compound, space group, method, result
AlSb2O6, P321, r2SCAN, free-carrier plasma energy without interband screening 2.19 eV; unscreened plasma energy (minimum over polarisation directions) 1.71 eV; ħω of the lowest plasmon 1.56 eV; transparency window width above the plasmon energy 0.64 eV; solar absorptance of an opaque sample 68 %; daylight transmission at 10 nm thickness 88 %
Pt₃Pd₄Mg₂, C2/m, r2SCAN, Pt–Pt nearest-neighbor distance 2.73 Å; closest Mg–Pd contact distance 2.74 Å; closest Mg–Pt contact distance 2.74 Å; closest Pd–Pt contact distance 2.76 Å
Bi₃Ba₇O₂, I4/mmm, r2SCAN+rVV10, volume 34.8 Å3/atom
C15H11N3O6, P-1, r2SCAN+rVV10 shifted to the HSE06 gap, "n (λ = 589 nm, E at 27° to a) 1.59; real part of the refractive index at 589 nm with the electric field 26° off the b axis 1.89; principal index of refraction at λ = 589 nm with vibration direction 30° from c 1.99"